- tetragonal SrZnNF (P4/nmm), (1 0 0) facet, 7.3 Å slab: AM05 surface energy σ 0.87 J m-2
- trigonal RbAu$_3$O$_2$ (P$\bar{3}$m1): PBE a 6.126 angstrom, c-axis lattice parameter 4.959 angstrom
- zinc-blende gallium phosphide (F$\bar{4}$3m), (1 1 0) facet, 7.7 Å slab: PBEsol calculated bandgap energy 1.11 eV; vs experiment: bulk GaP (zincblende, F-43m): band gap 2.25 eV (300 K)
- monoclinic K$_4$HfZrF$_{12}$ (C2): SevenNet-l3i5 (machine-learned potential) average volume per atom 15.1 Å^3/atom
- W2MoS4Se2, neutral S vacancy (site 2 of 4) in a sheet, 27-atom cell, from the pure elements: PBEsol defect formation enthalpy ΔH$_f$ 3.10 eV
- hexagonal chromium nitride (P$\bar{6}$m2), (11$\bar{2}$0) facet, 6.6 Å slab: PBE (remark: doubtful: it includes the strain energy of another functional's geometry) surface energy σ 2.58 J m-2
- Zr2GeSiO8 (I-4): HSE06@PBE calculated largest eigenvalue gap in the neighborhood of the Fermi level 6.219 eV, calculated energy separation between the highest filled and lowest empty states 6.219 eV
- monoclinic Y$_2$Al$_2$GeSi (C2/m): PET-OMAD-S (machine-learned potential) VRH shear modulus G 58.56 GPa, Young's modulus (Voigt–Reuss–Hill average) 143.0 GPa
- orthorhombic IrSbTe (Pca2$_1$): PET-OMAD-S+D3(BJ) (machine-learned potential) ΔH$_f$ -0.42 eV per atom
- tetragonal lithium iron arsenide (P4/nmm), (1 0 0) facet, 3.8 Å slab: PBEsol (remark: doubtful: it includes the strain energy of another functional's geometry) surface energy σ 1.25 J m-2
- monoclinic AgS (C2/c), (0 1 0) facet, 8.5 Å slab: PW91 calculated bandgap energy 0.00 eV
- hexagonal RbAu$_4$In$_6$ (P$\bar{6}$m2), copper substitutional on gold (9-fold site), with 12.5% copper: r²SCAN+D3(BJ) density of electronic states g(E) within roughly 0.4 eV on either side of the Fermi level 0.317 states/eV per atom
- rhombohedral MgZnSi$_2$O$_6$ (R3), gallium substitutional on silicon (site 2 of 2), with 25% gallium: PBE+D3(BJ) calculated energy separation between the highest filled and lowest empty states 0.000 eV
- SiC2N4 (Pn-3m), Al substituting for C, 1 in 8: RPBE total spin magnetic moment of the cell 0.946 μB, largest local spin magnetic moment μ$_{spin}$ 0.315 μB
- L10 NiFe, (1 1 0) facet, 3.5 Å slab: PBEsol average nearest-neighbor distance 2.393 angstrom, geometric slab thickness excluding atomic radii 1.694 angstrom, shortest interatomic distance d$_{min}$ 2.373 angstrom
- hexagonal MoCrC$_2$ (P6$_3$/mmc), neutral missing carbon atom, calculated in a cell of 32 atoms: PBEsol mean outward displacement of first-shell atoms from the defect site 0.045 angstrom, largest atomic shift in the host crystal 0.089 angstrom